GGA-PBE gives PdNi7Si8 (Pm) (+0.5% biaxial strain in the (010) plane) a length of lattice vector a of 5.726 angstrom, a cell parameter along the b axis of 3.327 angstrom, a c lattice constant of 10.59 angstrom, a density ρ of 6.107 g/cm^3, a mean nearest-neighbour distance of 2.307 angstrom and a smallest first-neighbour distance of silicon of 2.258 angstrom.